Computed values

PBEsol run on monoclinic La2Ag2O5 (C2/m, #12) finished: min. optical phonon freq. at Γ (imag. as negative) = 68.75 cm⁻¹
PET-OMat-S (machine-learned potential) run on cubic LaYPd2 (Fm-3m, #225) finished: min. optical phonon freq. at Γ (imag. as negative) = 40.52 cm⁻¹
PET-OMat-S (machine-learned potential) run on HfTiMoNi (F-43m) finished: min. optical phonon freq. at Γ (imag. as negative) = 166.4 cm⁻¹
GFN1-xTB (tight binding) run on ZrS3 (P21/m) (remark: doubtful: it relaxed to a cell whose proportions differ from the given one's by over 8%) finished: min. optical phonon freq. at Γ (imag. as negative) = 78.37 cm⁻¹